First-principles data

Q: What does HSE06 hybrid DFT give for a Be substitutional on Ga complexed with a Ga vacancy defect in wurtzite GaN (charge -2, spin 1, about C1 symmetry, nucleus: Ga with 4 N at 1.92 to 1.95 Å, 3.94 Å from the atom with the most spin) (remark: the isotropic part lacks core polarization)?
A: The ⁶⁹Ga principal hyperfine coupling constant (smallest in magnitude) is -45.9 MHz, the ⁶⁹Ga principal hyperfine coupling constant (second largest in magnitude) is -50.1 MHz and the ⁶⁹Ga principal hyperfine coupling constant (largest in magnitude) is -51.7 MHz.